First-principles data

Task: estimate the TM result for Ni₃Pt₄ [R3] (spin-unpolarized).
Answer: density of states within about 0.4 eV of the Fermi level 1.859 states/eV per atom

Q: What does r2SCAN+D3(BJ) give for ReMoW₂Se₈ [Imm2] (biaxially strained by +1% in the (010) plane)?
A: The density of states within about 0.4 eV of the Fermi level is 0.233 states/eV per atom, the energy relative to the unstrained cell is 2.339 meV/atom and the mean in-plane stress, positive in tension is 1.727 GPa.

Task: estimate the GGA-PBEsol result for RuPbO₃ [P6₃/mmc].
Answer: density of states within about 0.4 eV of the Fermi level 0.653 states/eV per atom

Q: What does vdW-DF give for VSeS [Pm]?
A: The density of states within about 0.4 eV of the Fermi level is 0.531 states/eV per atom, the spin polarisation near the Fermi level is -6.88 % and the largest spin moment on one atom is 0.850 μB.

Task: estimate the HISS result for Bi₃La₄Te [P2/c] (biaxially strained by +1% in the (100) plane).
Answer: density of states within about 0.4 eV of the Fermi level 0.267 states/eV per atom, energy relative to the unstrained cell 1.866 meV/atom and mean in-plane stress, positive in tension 0.828 GPa

Task: estimate the PBEsol+SOC result for In₄Ni₄Co₄Zr₃Hf [P-43m].
Answer: density of states within about 0.4 eV of the Fermi level 0.825 states/eV per atom, largest spin moment on one atom 0.665 μB and largest orbital moment on one atom, in size 0.046 μB

Q: What does HSE give for Fe3Co6Ni2Pd4 [Cm] (Cm order with 67% unlike pairs) (remark: doubtful: the cells may be in different spin or electronic states, so their differences needn't come from the stated change)?
A: The density of states within about 0.4 eV of the Fermi level is 0.347 states/eV per atom and the spin polarisation near the Fermi level is -39.53 %.

Task: estimate the r²SCAN result for Ga₄Pd₄La₃ [Immm].
Answer: density of states within about 0.4 eV of the Fermi level 0.717 states/eV per atom

Q: What does r²SCAN give for Fe5Co6In [Immm] (+1.6% biaxial strain in the (001) plane)?
A: The density of states within about 0.4 eV of the Fermi level is 0.261 states/eV per atom, the spin polarisation near the Fermi level is 12.42 %, the largest spin moment on one atom is 3.124 μB, the energy relative to the unstrained cell is 7.437 meV/atom and the mean in-plane stress, positive in tension is 5.897 GPa.

Task: estimate the r²SCAN result for InNi₈Ca₃ [R3m] (under an applied pressure of 20 GPa).
Answer: density of states within about 0.4 eV of the Fermi level 0.661 states/eV per atom

Q: What does GFN1-xTB (tight binding) give for TiNb3S8 [P-3m1] (remark: doubtful: it relaxed to a cell whose proportions differ from the given one's by over 8%)?
A: The density of states within about 0.4 eV of the Fermi level is 1.008 states/eV per atom.

Task: estimate the r²SCAN result for KLiSeO4 [Imm2] (Imm2 order) (remark: doubtful: a missing or small moment may come from starting with too little spin, or none).
Answer: density of states within about 0.4 eV of the Fermi level 0.290 states/eV per atom and energy relative to the F-43m order 252.0 meV/atom

Q: What does rev-vdW-DF2 give for SnHf₄S₉Te [P3m1]?
A: The density of states within about 0.4 eV of the Fermi level is 0.156 states/eV per atom.

Q: What does MS0 give for In₃TeSeS₂ [P-1] (P-1 atomic arrangement with 80% mixed pairs)?
A: The density of states within about 0.4 eV of the Fermi level is 0.203 states/eV per atom.

Q: What does GGA-PBEsol give for Mn₅WSc₄ [P4/mmm] (AFM stacking of FM (100) layers)?
A: The density of states within about 0.4 eV of the Fermi level is 1.333 states/eV per atom, the largest spin moment on one atom is 2.056 μB and the energy relative to the ferromagnetic start is 50.91 meV per Mn atom.

Task: estimate the SOGGA11 result for Cu₂Rh₆Ca₃Ba [R3m] (uniaxial strain ∥ [0001]: -1.2%).
Answer: density of states within about 0.4 eV of the Fermi level 0.949 states/eV per atom

Q: What does LDA give for Mn2PtAl3 [Pmmm] (spins up-up-down-down)?
A: The density of states within about 0.4 eV of the Fermi level is 0.656 states/eV per atom and the largest spin moment on one atom is 1.581 μB.

Task: estimate the r²SCAN result for Cu₇Pt₅ [Cmmm].
Answer: density of states within about 0.4 eV of the Fermi level 0.597 states/eV per atom, shear modulus (Hill average) 54.12 GPa, Young's modulus (Hill average) 149.1 GPa, Poisson's ratio (Hill average) 0.378, longitudinal speed of sound in a polycrystal 4.316 km/s and transverse speed of sound in a polycrystal 1.913 km/s

Task: estimate the BEEF-vdW result for C₄N₅S₃ [P-1] (under an applied pressure of 1.5 GPa).
Answer: density of states within about 0.4 eV of the Fermi level 0.173 states/eV per atom

Q: What does HISS give for TiMoWO9 [P4mm]?
A: The density of states within about 0.4 eV of the Fermi level is 0.140 states/eV per atom, the spin polarisation near the Fermi level is -91.91 % and the largest spin moment on one atom is 0.693 μB.

Task: estimate the LDA result for TaSn3S3Se5 [Pm].
Answer: density of states within about 0.4 eV of the Fermi level 0.219 states/eV per atom

Q: What does GGA-PBEsol give for MnSr₃N₃ [P6₃/m] (biaxially strained by -1% in the (0001) plane)?
A: The density of states within about 0.4 eV of the Fermi level is 0.476 states/eV per atom, the largest spin moment on one atom is 0.994 μB, the energy relative to the unstrained cell is 1.332 meV/atom and the mean in-plane stress, positive in tension is -1.138 GPa.

Q: What does optB88-vdW give for Al₅NbTi₆ [Cmmm]?
A: The density of states within about 0.4 eV of the Fermi level is 0.887 states/eV per atom.

Task: estimate the HISS result for triiron boride (Fe₃B) [I-42m] (biaxially strained by -1.5% in the (001) plane).
Answer: density of states within about 0.4 eV of the Fermi level 0.259 states/eV per atom, spin polarisation near the Fermi level -34.31 % and largest spin moment on one atom 2.956 μB

Task: estimate the MVS result for GaAlAu₁₀Sr₂ [P-4m2].
Answer: density of states within about 0.4 eV of the Fermi level 0.327 states/eV per atom

Q: What does r²SCAN give for Ca2Ru2O7 [Fd-3m]?
A: The density of states within about 0.4 eV of the Fermi level is 0.650 states/eV per atom.

Task: estimate the GGA-PBEsol result for Al₃AgCuCo [I4/mmm].
Answer: density of states within about 0.4 eV of the Fermi level 0.380 states/eV per atom, shear modulus (Hill average) 52.70 GPa, Young's modulus (Hill average) 140.4 GPa, elastic constant C11 244.2 GPa, elastic constant C12 58.79 GPa and elastic constant C13 124.3 GPa

Task: estimate the GGA-PBEsol result for PtMnLaGe₂ [I-4m2].
Answer: density of states within about 0.4 eV of the Fermi level 0.647 states/eV per atom and largest spin moment on one atom 3.273 μB

Q: What does GGA-PBEsol give for IrNi3Cu6Al2 [P3m1]?
A: The density of states within about 0.4 eV of the Fermi level is 0.534 states/eV per atom.

Task: estimate the r2SCAN+rVV10 result for Pt₂VMoSe₈ [P2/m] (remark: doubtful).
Answer: density of states within about 0.4 eV of the Fermi level 0.414 states/eV per atom and spin polarisation near the Fermi level 51.07 %

Q: What does HSE give for Ti₈C₂N₃ [C2/m] (under an applied pressure of 3 GPa)?
A: The density of states within about 0.4 eV of the Fermi level is 0.370 states/eV per atom.

Task: estimate the r2SCAN+SOC result for La₂AsSe [Fmmm].
Answer: density of states within about 0.4 eV of the Fermi level 0.418 states/eV per atom